Computed values

non-crystalline InGaZnO₄, In atom (neighbours O at 2.02, 2.08, 2.08 and 2.18 Å; nearest metal Ga at 3.32 Å; 4.49 Å from the defect) at an O vacancy holding one H (charge 0; as H on metal; the missing O was bonded to 1 In, 1 Ga and 1 Zn; nearest metals Ga at 1.6 Å, In at 1.8 Å, Ga at 2.6 Å, Ga at 3.5 Å and Ga at 3.6 Å) by LAK on r²SCAN geometries (remark: a learned potential made the glass; the structure isn't a minimum in HSE06; this form is never the stable one in HSE06) -> s-projected atomic spin population (PAW sphere) 0.001 electrons, p-projected spin density integrated over the atomic PAW sphere 0.001 electrons, d-projected spin population within the atomic PAW sphere 0.000 electrons
a-InGaZnO (In:Ga:Zn = 2:1:1), In atom (neighbours O at 2.04, 2.10, 2.11 and 2.18 Å; nearest metal Zn at 2.92 Å; 2.57 Å from the defect) at an O vacancy (charge +1; the missing O was bonded to 3 In and 1 Zn; nearest metals In at 2.1 Å, Zn at 2.2 Å, In at 2.2 Å, In at 2.6 Å and Ga at 3.3 Å) by LAK on r²SCAN geometries (remark: a learned potential made the glass; it may ionize in a larger cell; this form is never the stable one in HSE06) -> s-projected atomic spin population (PAW sphere) 0.007 electrons, p-projected spin density integrated over the atomic PAW sphere 0.000 electrons, d-projected spin population within the atomic PAW sphere 0.000 electrons
a-GaZnO (Ga:Zn = 1:2), Zn atom (neighbours O at 1.88, 1.94, 1.97 and 2.01 Å; nearest metal Ga at 2.98 Å; 5.96 Å from the defect) at an O vacancy holding one H (charge 0; as H on metal; the missing O was bonded to 4 Zn; nearest metals Zn at 1.7 Å, Zn at 2.0 Å, Zn at 2.3 Å, Zn at 2.7 Å and Zn at 3.2 Å) by HSE06 on r²SCAN geometries (remark: a learned potential made the glass; it may ionize in a larger cell; this form is never the stable one in HSE06) -> s-projected atomic spin population (PAW sphere) 0.003 electrons, p-projected spin density integrated over the atomic PAW sphere 0.004 electrons, d-projected spin population within the atomic PAW sphere 0.001 electrons
a-InZnO (In:Zn = 1:5), O atom (neighbours In at 2.11 Å (which has 4 O), Zn at 2.12 Å (5 O), In at 2.16 Å (6 O), Zn at 2.19 Å (4 O); 2.54 Å from the defect) at an O vacancy (charge +1; the missing O was bonded to 3 In; nearest metals In at 1.9 Å, In at 2.2 Å, In at 2.9 Å, Zn at 3.1 Å and Zn at 3.2 Å) by HSE06 on r²SCAN geometries (remark: a learned potential made the glass; it may ionize in a larger cell; this form is never the stable one in HSE06) -> s-projected atomic spin population (PAW sphere) 0.006 electrons, p-projected spin density integrated over the atomic PAW sphere 0.059 electrons